First-principles data

Calculations on monoclinic Ge₂BiGaSe₅ (space group Cm) with TASK yield an electron effective mass m* of 0.38 m₀.
Calculations on TiCu2Zn (space group Fm-3m) with r²SCAN yield an electron-phonon resistivity at 300 K of 16.5 μΩ cm.